Computed values

We ran PET-OMat-S (machine-learned potential) on a Si(Al) center (site 1 of 2) in ordered Sc0.5Al0.5N [No. 8] (1 out of 9) and found that its ΔE_sub is 0.2 eV.

We ran AM05 on Co2CSe(1 0 0) [No. 31] (film thickness 4.2 Å) and found that its WF is 4.8 eV.